Calculated properties

Formula; Symmetry; Case; Method; Remark; Result
α-cristobalite SiO2(101) with 4.9 single silanols per nm²; -; "band of the rock of CH3 bonded to N (the 2nd highest in wavenumber of 3 such; 3 modes per cell) at the reacting site after the step La-O-H* + Hf(NMe2)4 → La-O-Hf(NMe2)3* + HNMe2 (earlier: LaCp3 binds at O-H and loses Cp as CpH, then H2O replaces the grafted group's Cp with OH, releasing CpH (twice)), 1.6 nm² cell"; PBEsol; "such values missed their lab check in r2SCAN+rVV10; another conformer than in r2SCAN+rVV10; other bonds also changed, which the equation doesn't show; the product may have lower forms"; intensity-weighted centroid of the harmonic frequencies 1104 cm-1
hydroxylated monoclinic HfO2(-111) slab carrying 2.3 bridging and 2.3 terminal OH groups per square nanometer; -; "band of the torsion of OH bonded to Hf (mixed with the Hf-O stretch of OH bonded to Hf; one mode per cell) at the reacting site before the step OH* + MeSO3H → O3SMe* + H2O, supercell cross-section 1.3 nm²"; r2SCAN+rVV10; such values missed their lab check in r2SCAN+rVV10; ν̃_harm 533 cm-1
β-Si3N4(0001) with 6.0 NH2 and 6.0 NH per nm²; -; band of the antisymmetric Si-N stretch of NH bonded to two Si (one mode per cell) at the reacting site after the step N-H* + SiCl4 → N-SiCl3* + HCl, 1.5 nm² cell; PBEsol; "such values missed their lab check in r2SCAN+rVV10; the product may have lower forms"; ν̃_harm 1023 cm-1
clean (110) surface of molybdenum; -; "band of the C-C stretch of CH2 bonded to C and Ru (mixed with the C-C stretch of CH3 bonded to C; one mode per cell) at the reacting site after the step Ru(dmbd)(CO)3 → Ru(dmbd)(CO)2* + CO* (dmbd = 2,3-dimethylbutadiene), supercell cross-section 1.1 nm²"; r2SCAN+rVV10; "such values missed their lab check in r2SCAN+rVV10; the product may have lower forms"; ν̃_harm 1286 cm-1
hydroxylated α-Al2O3(0001), with 15.3 bridging OH per nm²; -; "loss peak (mostly the O-H stretch of OH bonded to two Al; the higher in wavenumber of 2 such) in the infrared difference spectrum (after less before, reacting groups only, field normal to the surface, 20 cm-1 line width) of the step O-H* + Si(nPr)Cl3 → O-Si(nPr)Cl2* + HCl, 1.4 nm² cell"; r2SCAN+rVV10; "such values missed their lab check in r2SCAN+rVV10; the product may have lower forms"; ν̃_harm 3865 cm-1
Ge (germanium); -; substitutional Mg dopant, at the measured lattice, charge -2, Td symmetry, local vibrational mode: the only one, 3-fold degenerate; HSE06; the cell may be too small; harmonic vibrational frequency (64-site supercell, single k-point) 373 cm-1
otherwise H-covered Si(110); -; "band of the bend of SiH bonded to Ge and two Si (mixed with the wag of PH2 bonded to Ge; 3 modes per cell) at the reacting site after the step PH3(g) → PH2* + H* (at two bonded surface atoms (bare Ge and bare Ge)), 1.3 nm² cell"; PBEsol; the product may have lower forms; intensity-weighted centroid of the harmonic frequencies 598 cm-1
4H-SiC; P63mc; C on Si's site next to O on C's site, 4H polytype, charge +1, Cs symmetry, local vibrational mode: the 3rd highest of 3, mostly of atoms other than the defect's C and O, in a phonon gap; HSE06 at r2SCAN's lattice; its lab check passed, but had no case like this; ν_harm 709 cm-1
clean (0001) surface of ruthenium; -; band of the umbrella of CH3 bonded to three Ru (3 modes per cell) at the reacting site after the step AlMe2* → AlMe* + Me* (earlier: AlMe3 monomer dissociates at its bond to Me), supercell cross-section 1.0 nm²; r2SCAN+rVV10; "such values missed their lab check in r2SCAN+rVV10; one Me had left the Al atom beforehand, which the equation doesn't show; the product may have lower forms"; "intensity-weighted centroid of the harmonic frequencies 1178 cm-1; ω_harm (D in place of H) 885 cm-1"